amorphous In-Ga-Zn oxide (In:Ga:Zn = 1:4:1), Ga atom (with a share of the trapped electrons; neighbours O at 1.86, 1.89 and 1.97 Å; nearest metal In at 2.77 Å; 1.41 Å from the defect) at an O vacancy holding one H (charge -1; as H on metal; the missing O was bonded to 1 In and 2 Ga; nearest metals Ga at 1.4 Å, In at 1.9 Å, Ga at 2.1 Å, In at 3.4 Å and Ga at 3.5 Å) by HSE06 ΔSCF on r²SCAN geometries (remark: not checked against measurements; a learned potential made the glass; metals trap two of the electrons, and in HSE06 such forms are almost never as stable as charge +1; without the cell's charged background, about 0.2 eV higher per unit of positive charge) -> XPS chemical shift ΔEb of the Ga 2p level relative to its mean in the defect-free film -0.81 eV
a-SiO₂ (4.1 OH/nm²), reaction [C2H3O2]* + Hf(NMe2)4 → NMe2* + [C2H3O2]Hf(NMe2)3 (Hf(NMe2)4 = tetrakis(dimethylamido)hafnium) at a full inhibitor layer of acetic acid (bound by AcOH + OH* → C2H3O2* + H2O; 3.4 per nm²), 1.45 nm² cell by HSE06-D3(BJ)//r²SCAN+rVV10 (remark: not checked against measurements; from a constrained structure, not a true saddle; one patch of a glass that a learned potential made; the slab has a lower form) -> ETS − E(separated reactants) -0.78 eV, activation barrier relative to the adsorbed state 0.19 eV
low-density a-InGaZnO₄ model with ρ = 5.53 g·cm⁻³, Ga atom (bonded to 4 O at 1.84 to 1.97 Å), defect-free, quenched sample 5 by LAK on r²SCAN geometries (remark: such values missed their lab check; a learned potential made the glass) -> nuclear quadrupole coupling constant C_Q of ⁷¹Ga -23.6 MHz
a-InGaO (In:Ga = 3:1), O atom (neighbours Ga at 1.86 Å (which has 4 O), Ga at 1.92 Å (5 O), In at 2.14 Å (6 O)), defect-free, quenched sample 2, 1 eV broadening, energy scale calibrated to ZnO's measured peak by r²SCAN with half a core hole (remark: such values missed their lab check; a learned potential made the glass) -> E_onset (O K-edge, σ = 0.25 Mb) 531.86 eV, center of gravity of the O K-edge absorption from 528 to 548 eV 539.50 eV, O K-edge XAS peak position (1st of 5 peaks) 533.8 eV, photon energy of O K-edge absorption peak 2 of 5 539.0 eV, photon energy at the 3rd of 5 O K-edge absorption maxima 541.6 eV, energy position of peak 4 of 5 in the O K-edge X-ray absorption near-edge structure 544.1 eV
β-silicon nitride, B replacing Si complexed with O replacing N, charge -1, spin 1/2, on the N site with 3 Si at a mean 1.74 Å, about C1 symmetry, nucleus: N with 3 Si at 1.71 to 1.74 Å, 2.86 Å from the atom with the most spin by DD-PBE0 on HSE06 geometries (remark: this charge is never the stable one) -> isotropic hyperfine parameter A_iso of ¹⁴N 18.6 MHz, dipolar hyperfine coupling T of ¹⁴N (A∥ = A_iso + 2T) 1.07 MHz, ¹⁴N quadrupole coupling constant e²qQ/h -2.16 MHz, N↑ − N↓ in the atom's Voronoi cell 0.038 electrons
bare TiN(100) surface, reaction Mo(C6H6)2 → C12H11Mo* + H* (by C-H scission, on the surface's metal atoms) at a full inhibitor layer of aniline (bound by aniline → C6H6N* + ½ H2; 4.5 per nm²), 1.78 nm² cell by optB88-vdW//r²SCAN+rVV10 (remark: not checked against measurements; a spectator ligand has slipped on or left its metal; a structure isn't fully relaxed; other bonds change too) -> adsorbed-product state energy with respect to the isolated reactants 3.35 eV
0.25 ML O(hcp)/Ru(0001)-(2×2), surface O atom (bonded to 3 Ru, and to Hf of the adsorbate; 0.2 Å above the adsorbate-free surface's top heavy atom) beside intact adsorbed HfCl4, coverage 0.99 per nm² by r²SCAN ΔSCF on r²SCAN+rVV10 geometries (remark: its lab check passed, but had no case like this) -> O 1s core-electron binding energy (CEBE) from EF on a scale anchored to one measured line 530.77 eV
reactant-side complex (gas-phase oxidative addition, Co(CO)₃ + Si₂H₆ → Co(SiH₃)₂(CO)₃), doublet by ωB97X-D3(BJ) -> S − S(separated reactants) at 298 K and 1 bar -141.7 J/(mol K), additional inter-reactant Co–H bond distance 1.57 angstrom, Mayer bond order (MBO) of the additional Co–H bond linking the reactants 0.41, Hirshfeld fragment charge (first reactant) 0.04 e, net spin population (α − β) on the first reactant moiety 0.97
gas-phase electron-impact dissociative ionization MoCl₃Br + e⁻ → Cl⁺ + MoCl₂Br + 2e⁻ by r²SCAN-D4//ωB97X-D3(BJ) (remark: not checked against measurements) -> thermochemical threshold at 0 K 16.70 eV
short-circuited TaC(111)/Al₀.₆₇Sc₀.₃₃N(0001)/TaC(111) capacitor with a wurtzite film and C-terminated electrodes, 8 cation planes thick, ordered alloy with zigzag chains of the rarer cation, rock-salt TaC strained to fit the film, abrupt single-domain model by TASK on r²SCAN+rVV10 geometries (remark: not checked against measurements) -> electric field in the film perpendicular to the interfaces (positive in the polarisation direction) 2.7 MV/cm
zinc-blende GaP (F-43m), vacancy of Ga next to a vacancy of P, charge +2, spin 1, about Cs symmetry, nucleus: P with 3 Ga at 2.35 to 2.36 Å, with the most spin by DFT-HSE06 (remark: the isotropic part lacks core polarization) -> smallest-magnitude principal value of the ³¹P hyperfine tensor 140 MHz, ³¹P principal hyperfine coupling constant (intermediate in magnitude) 142 MHz, ³¹P A-tensor principal component of greatest magnitude 419 MHz
rhodium aluminide (Pm-3m), suspended (110)-oriented film, 2.95 nm in thickness,, 14 atomic layers, 300 K, current along [001] by DFT-r2SCAN (remark: not checked against measurements) -> ballistic conductance per unit width at E − EF = -0.2 eV 17.0 G₀/nm, ballistic conductance per unit width at E − EF = -0.1 eV 18.0 G₀/nm, ballistic conductance per unit width at E − EF = +0.1 eV 19.5 G₀/nm, ballistic conductance per unit width at E − EF = +0.2 eV 21.4 G₀/nm
gas-phase ion-pair dissociation e⁻ + SiH(NCO) → Si(NCO)⁺ + H⁻ + e⁻ by PBE0-D3(BJ)//ωB97X-D3(BJ) (remark: not checked against measurements) -> thermochemical threshold at 0 K 9.41 eV
bixbyite indium oxide, N replacing O complexed with N replacing O, charge +1, spin 1/2, about C2 symmetry, nucleus: O with 4 In at 2.16 to 2.22 Å, 3.44 Å from the atom with the most spin, mean of 2 alike by PBEsol on HSE06 geometries -> isotropic hyperfine interaction with the oxygen-17 nucleus 1.21 MHz, electron–nuclear dipolar coupling constant T for ¹⁷O (A∥ = A_iso + 2T) 0.44 MHz, ¹⁷O quadrupole coupling constant 1.36 MHz, N↑ − N↓ in the atom's Voronoi cell 0.000 electrons
product complex of the gas-phase protolysis Ru(EtCp)2 + HI → Ru(EtCp)I + EtCpH, singlet; EtCpH: 1-ethylcyclopentadiene by ωB97M-V//ωB97X-D3(BJ) (remark: not checked against measurements) -> ΔH(298 K) relative to separated reactants 8.7 kJ/mol
adlayer of tmm on Ru/Si-terminated CsCl-type RuSi(110), 0.97 nm² cell, tmm: trimethylenemethane by rev-vdW-DF2 -> Φ(θ = 1.0 nm⁻²) 4.53 eV, q_Bader per adsorbate (average, 1.0 nm⁻²) -0.76 e, Φ(θ = 2.1 nm⁻²) 4.26 eV, q_Bader per adsorbate (average, 2.1 nm⁻²) -0.77 e, Φ(θ = 3.1 nm⁻²) 3.96 eV, q_Bader per adsorbate (average, 3.1 nm⁻²) -0.79 e